Calculated properties

With M05-2X, we obtain for Al₄NAs₂Sb (No. 82) (at the lattice parameters of Ga₄NAs₂Sb) a theoretical band gap of 2.8 eV.

With HSE06, we obtain for CsK₂Cu₃As₂ (No. 166) (under 2 GPa) a theoretical band gap of 1.9 eV.